Calculated properties

compound  method  remark  standard deviation over sites of the Fermi level, counted upwards from the conduction band minimum, at which the ion takes two electrons and parts into a neutral O vacancy and a distant ion (charge +1) [eV]
Cl on O's site in amorphous InGaZnO4  DD-PBE0  a learned potential made the glass; not checked against measurements; some of the neutral vacancies are shallow in r2SCAN, and may ionise in a larger cell  0.43
Cl-for-O substitution in amorphous Ga-Zn oxide with 1 Ga to every 1 Zn  HSE06 (relaxed in HSE06)  a learned potential made the glass; not checked against measurements  0.38
one F atom replacing one O atom in a-Ga₂O₃  r²SCAN  a learned potential made the glass; not checked against measurements  0.22